ordered Sn0.25Si0.75C (P3m1) / HSE06 / calculated minimum vertical band gap 3.563 eV
HfTiO4 (I-4m2), at 10 GPa / HSE06 / calculated minimum vertical band gap 4.197 eV
defect chalcopyrite mercury gallium sulfide, biaxially strained by +1.5% in the (001) plane / GW (G0W0@PBEsol) / calculated minimum vertical band gap 2.606 eV; vs experiment: unstrained HgGa2S4 (thiogallate, I-4): smallest direct gap = 2.84 eV (300 K, optical)
InGa2AlP4 (Pm), +2% uniaxial strain along [001], other dimensions held / PBE / calculated minimum vertical band gap 1.133 eV